Relaxed structures from a DFT study of the etch step (*Si)SiF3 + HCl(g) → *SiH + SiClF3(g) (HCl breaking the last Si-Si back bond; once the site has reacted with 2 HF) on Si(110), with one H on each top Si atom

They can include metastable forms, forms that only their symmetry keeps from distorting, and reference structures, such as a clean host or a free molecule. Many lattices were held, and may come from another functional. Learned potentials proposed many of the starting structures, and made any amorphous part.

A slab (1 Cl, 3 F, 26 H and 60 Si atoms), relaxed in r2SCAN+rVV10 with the first 24 atoms held:
90
Lattice="11.531 0 0 0 10.8715 0 0 0 27.5" pbc="T T F"
H 0 0.874 6
H 3.844 0.874 6
H 7.687 0.874 6
H 1.922 3.203 6
H 5.766 3.203 6
H 9.609 3.203 6
H 0 6.309 6
H 3.844 6.309 6
H 7.687 6.309 6
H 1.922 8.639 6
H 5.766 8.639 6
H 9.609 8.639 6
Si 0 0 7.214
Si 3.844 0 7.214
Si 7.687 0 7.214
Si 1.922 4.077 7.214
Si 5.766 4.077 7.214
Si 9.609 4.077 7.214
Si 0 5.436 7.214
Si 3.844 5.436 7.214
Si 7.687 5.436 7.214
Si 1.922 9.513 7.214
Si 5.766 9.513 7.214
Si 9.609 9.513 7.214
Si 0.009 1.389 9.101
Si 3.853 1.367 9.128
Si 7.676 1.37 9.124
Si 1.939 2.722 9.119
Si 9.601 2.713 9.113
Si 0.001 6.787 9.116
Si 3.853 6.775 9.143
Si 7.673 6.784 9.123
Si 1.925 8.141 9.118
Si 9.606 8.144 9.113
Si 5.76 8.152 9.123
Si 5.765 2.741 9.195
Si 3.831 0.003 11.036
Si 7.679 0.008 11.031
Si 0.012 0.054 11.011
Si 9.596 4.058 11.03
Si 0.005 5.384 10.999
Si 7.686 5.427 11.045
Si 1.903 9.536 11.001
Si 5.755 9.529 11.025
Si 9.633 9.575 10.97
Si 1.938 4.049 11.052
Si 3.847 5.42 11.083
Si 5.765 4.057 11.212
Si 7.759 6.924 12.834
Si 9.693 8.19 12.82
Si 0.003 6.771 12.859
Si 3.834 6.847 12.939
Si 1.89 8.152 12.878
Si 5.778 8.18 12.93
Si 3.8 1.268 13.021
Si 7.715 1.278 13.011
Si 11.526 1.382 12.957
Si 1.933 2.723 13.001
Si 9.586 2.714 12.959
Si 5.748 2.583 13.166
H 6.501 4.882 14.362
Si 7.748 5.601 14.709
Si 9.555 4.134 14.822
Si 11.463 5.469 14.791
Si 1.842 9.44 14.816
Si 9.7 9.404 14.788
Si 11.525 10.855 14.832
Si 1.847 4.153 14.872
Si 5.791 9.456 14.895
Si 3.786 10.698 14.894
Si 7.795 10.705 14.875
Si 3.521 5.796 15.003
H 4.832 5.379 15.547
Si 5.63 2.872 15.553
H 3.022 6.828 15.95
H 7.549 6.355 15.974
H 11.468 6.359 15.991
H 5.783 8.496 16.036
H 9.748 8.483 15.963
H 1.722 8.586 16.03
H 3.625 0.64 16.127
H 8.069 0.655 16.082
H 11.513 0.817 16.072
H 1.728 3.341 16.113
H 9.522 3.322 16.074
F 5.924 1.428 16.179
F 4.186 3.119 16.16
F 6.614 3.743 16.446
H 6.305 0.353 17.892
Cl 6.54 10.271 18.716

A slab (1 Cl, 3 F, 26 H and 60 Si atoms), relaxed in r2SCAN+rVV10 with the first 24 atoms held:
90
Lattice="11.531 0 0 0 10.8715 0 0 0 27.5" pbc="T T F"
H 0 0.874 6
H 3.844 0.874 6
H 7.687 0.874 6
H 1.922 3.203 6
H 5.766 3.203 6
H 9.609 3.203 6
H 0 6.309 6
H 3.844 6.309 6
H 7.687 6.309 6
H 1.922 8.639 6
H 5.766 8.639 6
H 9.609 8.639 6
Si 0 0 7.214
Si 3.844 0 7.214
Si 7.687 0 7.214
Si 1.922 4.077 7.214
Si 5.766 4.077 7.214
Si 9.609 4.077 7.214
Si 0 5.436 7.214
Si 3.844 5.436 7.214
Si 7.687 5.436 7.214
Si 1.922 9.513 7.214
Si 5.766 9.513 7.214
Si 9.609 9.513 7.214
Si 0 1.385 9.103
Si 3.855 1.363 9.132
Si 7.675 1.365 9.131
Si 1.934 2.714 9.119
Si 9.597 2.715 9.118
Si 0.001 6.789 9.119
Si 3.853 6.785 9.127
Si 7.679 6.784 9.128
Si 1.925 8.146 9.116
Si 9.606 8.146 9.115
Si 5.766 8.155 9.128
Si 5.764 2.738 9.175
Si -0.001 0.044 11.012
Si 1.932 4.047 11.049
Si 9.603 4.05 11.047
Si 0.003 5.389 11.007
Si 3.845 5.414 11.042
Si 7.685 5.41 11.042
Si 5.766 9.529 11.038
Si 1.907 9.56 10.986
Si 9.621 9.559 10.986
Si 3.845 0.016 11.058
Si 7.684 0.019 11.056
Si 5.764 4.049 11.173
Si 0 6.779 12.871
Si 3.794 6.886 12.857
Si 7.732 6.872 12.862
Si 1.866 8.188 12.86
Si 5.768 8.165 12.945
Si 9.662 8.176 12.851
Si 3.837 1.304 13.037
Si 7.693 1.312 13.033
Si 0.001 1.352 12.969
Si 1.932 2.7 12.986
Si 9.602 2.7 12.98
Si 5.761 2.663 13.145
H 6.732 4.749 14.585
H 4.811 4.803 14.567
Si 11.526 5.482 14.813
Si 3.587 5.644 14.798
Si 7.93 5.625 14.804
Si 1.883 9.433 14.823
Si 9.663 9.421 14.808
Si 1.855 4.11 14.864
Si 9.669 4.102 14.862
Si 5.775 9.45 14.901
Si 3.811 10.728 14.907
Si 7.745 10.723 14.888
Si 0.003 10.821 14.853
Si 5.705 3.487 15.458
F 6.918 2.591 16.043
F 4.388 2.719 15.962
H 3.769 6.43 16.043
H 11.524 6.364 16.018
H 1.826 8.503 15.991
H 9.706 8.499 15.983
H 11.521 0.8 16.081
H 1.846 3.336 16.135
H 9.649 3.313 16.125
H 7.751 6.408 16.05
H 5.78 8.518 16.066
H 3.704 0.586 16.191
H 7.909 0.576 16.169
F 5.75 4.609 16.622
H 6.305 1.385 17.659
Cl 5.866 0.488 18.467

A slab (1 Cl, 3 F, 26 H and 60 Si atoms), relaxed in r2SCAN+rVV10 with the first 24 atoms held:
90
Lattice="11.531 0 0 0 10.8715 0 0 0 27.5" pbc="T T F"
H 0 0.874 6
H 3.844 0.874 6
H 7.687 0.874 6
H 1.922 3.203 6
H 5.766 3.203 6
H 9.609 3.203 6
H 0 6.309 6
H 3.844 6.309 6
H 7.687 6.309 6
H 1.922 8.639 6
H 5.766 8.639 6
H 9.609 8.639 6
Si 0 0 7.214
Si 3.844 0 7.214
Si 7.687 0 7.214
Si 1.922 4.077 7.214
Si 5.766 4.077 7.214
Si 9.609 4.077 7.214
Si 0 5.436 7.214
Si 3.844 5.436 7.214
Si 7.687 5.436 7.214
Si 1.922 9.513 7.214
Si 5.766 9.513 7.214
Si 9.609 9.513 7.214
Si 3.856 1.369 9.125
Si 7.678 1.367 9.126
Si 11.523 1.387 9.101
Si 1.93 2.712 9.112
Si 9.593 2.72 9.117
Si 0 6.788 9.116
Si 3.858 6.784 9.123
Si 7.677 6.776 9.143
Si 1.926 8.145 9.113
Si 9.605 8.141 9.118
Si 5.77 8.153 9.124
Si 5.766 2.741 9.196
Si 3.853 0.01 11.035
Si 7.699 0.002 11.031
Si 11.519 0.052 11.012
Si 9.594 4.05 11.047
Si 1.934 4.057 11.028
Si 3.844 5.427 11.044
Si 11.526 5.384 10.997
Si 5.775 9.528 11.029
Si 9.627 9.536 11.002
Si 1.899 9.576 10.969
Si 7.684 5.419 11.081
Si 5.766 4.058 11.213
Si 3.769 6.921 12.835
Si 1.837 8.191 12.818
Si 7.698 6.845 12.937
Si 11.527 6.773 12.857
Si 5.752 8.175 12.935
Si 9.64 8.152 12.879
Si 3.817 1.283 13.015
Si 7.733 1.269 13.012
Si 0.006 1.379 12.957
Si 1.943 2.714 12.957
Si 9.6 2.721 12.991
Si 5.789 2.586 13.169
H 5.024 4.873 14.367
Si 3.778 5.596 14.709
Si 1.969 4.131 14.822
Si 0.066 5.471 14.788
Si 1.828 9.408 14.783
Si 9.689 9.439 14.817
Si 0.003 10.858 14.836
Si 9.683 4.152 14.858
Si 5.738 9.464 14.892
Si 3.734 10.71 14.878
Si 7.745 10.697 14.879
Si 8.005 5.789 14.997
H 6.696 5.365 15.539
Si 5.891 2.849 15.563
H 8.505 6.818 15.948
H 0.058 6.356 15.99
H 3.976 6.351 15.973
H 1.779 8.484 15.955
H 9.798 8.586 16.032
H 3.468 0.642 16.099
H 7.909 0.642 16.107
H 0.015 0.818 16.076
H 1.995 3.318 16.072
H 9.815 3.335 16.094
H 5.746 8.524 16.053
F 5.614 1.403 16.166
F 7.33 3.119 16.199
F 4.9 3.722 16.444
H 8.553 2.225 17.719
Cl 9.28 1.783 18.678

A slab (1 Cl, 3 F, 26 H and 60 Si atoms), relaxed in r2SCAN+rVV10 with the first 24 atoms held:
90
Lattice="11.531 0 0 0 10.8715 0 0 0 27.5" pbc="T T F"
H 0 0.874 6
H 3.844 0.874 6
H 7.687 0.874 6
H 1.922 3.203 6
H 5.766 3.203 6
H 9.609 3.203 6
H 0 6.309 6
H 3.844 6.309 6
H 7.687 6.309 6
H 1.922 8.639 6
H 5.766 8.639 6
H 9.609 8.639 6
Si 0 0 7.214
Si 3.844 0 7.214
Si 7.687 0 7.214
Si 1.922 4.077 7.214
Si 5.766 4.077 7.214
Si 9.609 4.077 7.214
Si 0 5.436 7.214
Si 3.844 5.436 7.214
Si 7.687 5.436 7.214
Si 1.922 9.513 7.214
Si 5.766 9.513 7.214
Si 9.609 9.513 7.214
Si 0 1.366 9.121
Si 3.845 1.357 9.127
Si 7.686 1.357 9.126
Si 1.926 2.719 9.126
Si 5.766 2.716 9.116
Si 9.605 2.718 9.125
Si 0 6.794 9.123
Si 3.844 6.794 9.134
Si 7.686 6.794 9.134
Si 1.921 8.151 9.124
Si 5.765 8.152 9.128
Si 9.61 8.151 9.124
Si -0.001 0.007 11.035
Si 1.925 4.082 11.041
Si 5.767 4.078 11.023
Si 9.604 4.082 11.039
Si -0.001 5.434 11.038
Si 1.916 9.516 11.035
Si 9.615 9.515 11.034
Si 3.843 10.865 11.043
Si 7.688 10.861 11.04
Si 3.847 5.437 11.059
Si 7.684 5.439 11.061
Si 5.764 9.505 11.051
Si 11.529 1.377 12.945
Si 5.766 2.687 12.904
Si 9.596 2.717 12.947
Si 1.915 8.153 12.947
Si 9.613 8.159 12.949
Si 3.839 1.35 12.962
Si 7.688 1.346 12.956
Si 1.929 2.72 12.952
Si 3.842 6.799 12.982
Si 7.686 6.804 12.982
Si 11.528 6.79 12.954
Si 5.763 8.161 12.986
H 5.776 3.58 14.091
Si 0 0.016 14.846
Si 11.524 5.4 14.847
Si 1.9 4.065 14.868
Si 9.618 4.063 14.861
Si 1.901 9.525 14.85
Si 5.762 9.533 14.895
Si 9.626 9.532 14.855
Si 3.826 10.856 14.874
Si 7.697 10.859 14.872
Si 3.607 5.639 15.012
Si 7.92 5.647 15.015
H 4.858 5.03 15.503
H 6.664 5.06 15.522
H 3.188 6.647 16.028
H 8.363 6.651 16.025
H 3.768 0.844 16.093
H 0.009 0.877 16.067
H 7.74 0.859 16.085
H 1.88 3.204 16.088
H 9.636 3.195 16.077
H 11.521 6.263 16.067
H 1.864 8.681 16.08
H 5.763 8.652 16.104
H 9.661 8.686 16.084
F 5.709 2.639 16.379
Si 5.778 2.663 17.944
F 5.689 1.189 18.468
F 4.539 3.461 18.472
Cl 7.477 3.518 18.552

A slab (1 Cl, 3 F, 26 H and 60 Si atoms), relaxed in r2SCAN+rVV10 with the first 24 atoms held:
90
Lattice="11.531 0 0 0 10.8715 0 0 0 27.5" pbc="T T F"
H 0 0.874 6
H 3.844 0.874 6
H 7.687 0.874 6
H 1.922 3.203 6
H 5.766 3.203 6
H 9.609 3.203 6
H 0 6.309 6
H 3.844 6.309 6
H 7.687 6.309 6
H 1.922 8.639 6
H 5.766 8.639 6
H 9.609 8.639 6
Si 0 0 7.214
Si 3.844 0 7.214
Si 7.687 0 7.214
Si 1.922 4.077 7.214
Si 5.766 4.077 7.214
Si 9.609 4.077 7.214
Si 0 5.436 7.214
Si 3.844 5.436 7.214
Si 7.687 5.436 7.214
Si 1.922 9.513 7.214
Si 5.766 9.513 7.214
Si 9.609 9.513 7.214
Si 0.01 1.389 9.1
Si 3.854 1.366 9.128
Si 7.675 1.369 9.125
Si 1.94 2.721 9.118
Si 9.601 2.712 9.113
Si 0.001 6.788 9.115
Si 3.854 6.776 9.144
Si 7.672 6.784 9.124
Si 1.926 8.141 9.117
Si 9.606 8.144 9.11
Si 5.761 8.153 9.125
Si 5.765 2.741 9.195
Si 3.833 0.003 11.036
Si 7.679 0.009 11.035
Si 0.013 0.054 11.011
Si 9.596 4.059 11.029
Si 0.006 5.383 10.994
Si 7.685 5.426 11.045
Si 1.904 9.536 11.001
Si 5.756 9.527 11.03
Si 9.633 9.578 10.963
Si 1.939 4.05 11.051
Si 3.847 5.42 11.083
Si 5.764 4.057 11.212
Si 7.76 6.921 12.836
Si 9.694 8.184 12.805
Si 0.006 6.769 12.855
Si 3.834 6.844 12.942
Si 1.892 8.15 12.877
Si 5.778 8.176 12.938
Si 3.802 1.27 13.018
Si 7.714 1.285 13.013
Si 11.527 1.386 12.955
Si 1.935 2.725 12.999
Si 9.587 2.718 12.96
Si 5.747 2.589 13.17
H 6.5 4.895 14.379
Si 7.754 5.603 14.718
Si 9.559 4.134 14.828
Si 11.468 5.467 14.786
Si 1.843 9.439 14.815
Si 9.695 9.419 14.755
Si 11.529 10.857 14.829
Si 1.852 4.151 14.873
Si 5.788 9.464 14.896
Si 3.783 10.704 14.894
Si 7.788 10.715 14.88
Si 3.523 5.794 15.008
Si 5.633 2.854 15.559
H 4.833 5.382 15.555
H 3.019 6.829 15.948
H 9.74 8.484 15.925
H 7.569 6.368 15.979
H 11.487 6.367 15.977
H 1.717 8.589 16.032
H 3.618 0.645 16.125
H 8.069 0.634 16.105
H 11.503 0.811 16.074
H 1.726 3.337 16.112
H 9.53 3.319 16.077
H 5.785 8.524 16.057
F 5.925 1.408 16.156
F 4.187 3.115 16.157
F 6.619 3.731 16.442
H 10.109 7.662 17.555
Cl 10.256 7.183 18.737

A slab (1 Cl, 3 F, 26 H and 60 Si atoms), relaxed in r2SCAN+rVV10 with the first 24 atoms held:
90
Lattice="11.531 0 0 0 10.8715 0 0 0 27.5" pbc="T T F"
H 0 0.874 6
H 3.844 0.874 6
H 7.687 0.874 6
H 1.922 3.203 6
H 5.766 3.203 6
H 9.609 3.203 6
H 0 6.309 6
H 3.844 6.309 6
H 7.687 6.309 6
H 1.922 8.639 6
H 5.766 8.639 6
H 9.609 8.639 6
Si 0 0 7.214
Si 3.844 0 7.214
Si 7.687 0 7.214
Si 1.922 4.077 7.214
Si 5.766 4.077 7.214
Si 9.609 4.077 7.214
Si 0 5.436 7.214
Si 3.844 5.436 7.214
Si 7.687 5.436 7.214
Si 1.922 9.513 7.214
Si 5.766 9.513 7.214
Si 9.609 9.513 7.214
Si -0.001 1.384 9.103
Si 3.855 1.364 9.132
Si 7.675 1.364 9.133
Si 1.932 2.713 9.116
Si 9.598 2.714 9.119
Si 0 6.789 9.12
Si 3.852 6.785 9.127
Si 7.68 6.784 9.128
Si 1.925 8.147 9.117
Si 9.606 8.147 9.116
Si 5.766 8.154 9.125
Si 5.765 2.739 9.176
Si -0.001 0.045 11.013
Si 1.927 4.046 11.044
Si 9.603 4.045 11.049
Si -0.001 5.391 11.009
Si 3.842 5.409 11.038
Si 7.689 5.408 11.039
Si 5.766 9.529 11.031
Si 1.908 9.561 10.988
Si 9.622 9.562 10.986
Si 3.846 0.018 11.059
Si 7.685 0.02 11.061
Si 5.765 4.05 11.175
Si 11.53 6.787 12.871
Si 3.791 6.874 12.855
Si 7.744 6.873 12.855
Si 5.769 8.145 12.92
Si 1.868 8.188 12.861
Si 9.663 8.191 12.859
Si 3.838 1.31 13.037
Si 7.688 1.31 13.042
Si 11.529 1.352 12.971
Si 1.928 2.699 12.979
Si 9.598 2.699 12.987
Si 5.762 2.668 13.149
H 4.802 4.78 14.589
H 6.713 4.795 14.582
Si 11.525 5.488 14.809
Si 3.588 5.636 14.8
Si 7.936 5.638 14.803
Si 1.877 9.433 14.825
Si 9.656 9.436 14.823
Si 1.85 4.111 14.852
Si 9.669 4.107 14.867
Si 5.77 9.423 14.866
Si 3.816 10.711 14.888
Si 7.72 10.719 14.901
Si 0.002 10.83 14.861
Si 5.772 3.487 15.467
F 4.493 2.662 16.013
F 7.052 2.67 15.984
H 0 6.367 16.017
H 3.76 6.426 16.043
H 7.759 6.43 16.044
H 1.829 8.505 15.994
H 5.765 8.501 16.041
H 9.706 8.505 15.991
H 0.005 0.814 16.085
H 1.841 3.327 16.116
H 9.678 3.327 16.134
H 3.743 0.539 16.19
H 7.796 0.554 16.202
F 5.763 4.606 16.634
H 3.424 2.283 17.744
Cl 2.558 1.917 18.619

A slab (1 Cl, 3 F, 26 H and 60 Si atoms), relaxed in r2SCAN+rVV10 with the first 24 atoms held:
90
Lattice="11.531 0 0 0 10.8715 0 0 0 27.5" pbc="T T F"
H 0 0.874 6
H 3.844 0.874 6
H 7.687 0.874 6
H 1.922 3.203 6
H 5.766 3.203 6
H 9.609 3.203 6
H 0 6.309 6
H 3.844 6.309 6
H 7.687 6.309 6
H 1.922 8.639 6
H 5.766 8.639 6
H 9.609 8.639 6
Si 0 0 7.214
Si 3.844 0 7.214
Si 7.687 0 7.214
Si 1.922 4.077 7.214
Si 5.766 4.077 7.214
Si 9.609 4.077 7.214
Si 0 5.436 7.214
Si 3.844 5.436 7.214
Si 7.687 5.436 7.214
Si 1.922 9.513 7.214
Si 5.766 9.513 7.214
Si 9.609 9.513 7.214
Si -0.001 1.385 9.103
Si 3.855 1.365 9.131
Si 7.675 1.363 9.132
Si 1.933 2.714 9.118
Si 9.596 2.714 9.119
Si 0 6.789 9.119
Si 3.853 6.784 9.128
Si 7.679 6.785 9.127
Si 1.926 8.146 9.116
Si 9.607 8.146 9.115
Si 5.766 8.155 9.128
Si 5.766 2.738 9.175
Si 0.001 0.044 11.012
Si 1.928 4.049 11.046
Si 9.598 4.047 11.049
Si 3.845 5.41 11.042
Si 7.685 5.414 11.042
Si 11.528 5.389 11.007
Si 5.765 9.528 11.038
Si 1.91 9.559 10.987
Si 9.624 9.56 10.986
Si 3.846 0.019 11.057
Si 7.686 0.016 11.059
Si 5.766 4.049 11.173
Si 11.529 6.779 12.871
Si 3.798 6.871 12.863
Si 7.737 6.886 12.856
Si 1.868 8.176 12.852
Si 5.762 8.164 12.945
Si 9.664 8.188 12.859
Si 3.835 1.313 13.033
Si 7.691 1.304 13.038
Si 11.527 1.351 12.968
Si 1.926 2.699 12.979
Si 9.596 2.699 12.986
Si 5.767 2.664 13.145
H 4.794 4.747 14.592
H 6.713 4.81 14.568
Si 0 5.482 14.813
Si 3.595 5.624 14.805
Si 7.941 5.646 14.799
Si 1.866 9.42 14.81
Si 9.646 9.434 14.822
Si 1.856 4.102 14.861
Si 9.67 4.11 14.864
Si 5.754 9.449 14.9
Si 3.785 10.722 14.887
Si 7.717 10.728 14.909
Si 11.527 10.821 14.853
Si 5.824 3.487 15.459
F 4.61 2.593 16.044
F 7.141 2.718 15.961
H 0.002 6.364 16.018
H 7.759 6.433 16.043
H 1.824 8.498 15.984
H 9.704 8.504 15.99
H 0.008 0.801 16.08
H 1.878 3.313 16.124
H 9.683 3.335 16.134
H 3.772 6.408 16.051
H 5.748 8.518 16.067
H 3.622 0.577 16.167
H 7.822 0.582 16.195
F 5.784 4.608 16.625
H 5.205 1.405 17.662
Cl 5.641 0.521 18.486

A slab (1 Cl, 3 F, 26 H and 60 Si atoms), relaxed in r2SCAN+rVV10 with the first 24 atoms held:
90
Lattice="11.531 0 0 0 10.8715 0 0 0 27.5" pbc="T T F"
H 0 0.874 6
H 3.844 0.874 6
H 7.687 0.874 6
H 1.922 3.203 6
H 5.766 3.203 6
H 9.609 3.203 6
H 0 6.309 6
H 3.844 6.309 6
H 7.687 6.309 6
H 1.922 8.639 6
H 5.766 8.639 6
H 9.609 8.639 6
Si 0 0 7.214
Si 3.844 0 7.214
Si 7.687 0 7.214
Si 1.922 4.077 7.214
Si 5.766 4.077 7.214
Si 9.609 4.077 7.214
Si 0 5.436 7.214
Si 3.844 5.436 7.214
Si 7.687 5.436 7.214
Si 1.922 9.513 7.214
Si 5.766 9.513 7.214
Si 9.609 9.513 7.214
Si -0.001 1.384 9.104
Si 3.855 1.364 9.132
Si 7.675 1.363 9.133
Si 1.932 2.713 9.117
Si 9.598 2.713 9.118
Si 0 6.789 9.12
Si 3.851 6.785 9.127
Si 7.679 6.785 9.127
Si 1.925 8.147 9.117
Si 9.606 8.147 9.116
Si 5.765 8.155 9.125
Si 5.765 2.738 9.175
Si 0 0.045 11.014
Si 1.928 4.047 11.044
Si 9.602 4.046 11.048
Si -0.001 5.391 11.009
Si 3.842 5.41 11.039
Si 7.689 5.41 11.038
Si 5.764 9.53 11.032
Si 1.908 9.56 10.989
Si 9.622 9.561 10.987
Si 3.845 0.019 11.06
Si 7.685 0.018 11.06
Si 5.766 4.051 11.171
Si 11.529 6.785 12.874
Si 3.79 6.872 12.859
Si 7.74 6.878 12.853
Si 5.764 8.148 12.922
Si 1.867 8.185 12.861
Si 9.663 8.191 12.86
Si 3.839 1.313 13.039
Si 7.69 1.31 13.039
Si 11.529 1.353 12.97
Si 1.928 2.7 12.979
Si 9.598 2.7 12.985
Si 5.765 2.67 13.143
H 4.799 4.773 14.589
H 6.709 4.805 14.585
Si 11.525 5.486 14.813
Si 3.587 5.632 14.805
Si 7.937 5.644 14.801
Si 1.876 9.433 14.823
Si 9.653 9.438 14.824
Si 1.85 4.106 14.856
Si 9.666 4.109 14.863
Si 5.765 9.428 14.869
Si 3.81 10.717 14.893
Si 7.716 10.722 14.9
Si 0.002 10.83 14.861
Si 5.79 3.494 15.458
F 4.521 2.648 16
F 7.076 2.685 15.973
H 7.763 6.436 16.043
H 11.53 6.365 16.02
H 1.828 8.512 15.998
H 5.762 8.505 16.043
H 9.705 8.508 15.992
H 0.006 0.812 16.086
H 1.851 3.318 16.119
H 9.662 3.33 16.13
H 3.759 6.417 16.051
H 3.722 0.544 16.197
H 7.793 0.561 16.199
F 5.764 4.603 16.636
H 3.624 2.435 17.767
Cl 2.822 2.166 18.733
